First-principles data

When Rh on Ge's site in rutile GeO2 (P42/mnm) (charge +1, spin 1, about D2h symmetry, nucleus: Ge with 6 O at 1.85 to 1.90 Å, 3.47 Å from the atom with the most spin, mean of 4 alike) is calculated with DD-PBE0 on HSE06 geometries (remark: the isotropic part lacks core polarization), the ⁷³Ge Fermi contact hyperfine interaction is 1.14 MHz and the ⁷³Ge anisotropic hf coupling A_aniso (A∥ = A_iso + 2A_aniso) is -0.08 MHz. We ran r2SCAN on HSE06 geometries on Ga on Ge's site next to a vacancy of Ge in diamond-cubic Ge (Fd-3m) (at the measured lattice, charge 0, spin 1/2, about Cs symmetry, nucleus: Ge with 4 Ge at 2.45 to 2.47 Å, 4.15 Å from the atom with the most spin) (remark: sensitive to the k-mesh; rough, as it's sensitive to the k-mesh; the isotropic part lacks core polarization) and found that its ⁷³Ge Fermi contact hyperfine interaction is -14.5 MHz and its ⁷³Ge anisotropic hf coupling A_aniso (A∥ = A_iso + 2A_aniso) is -1.95 MHz.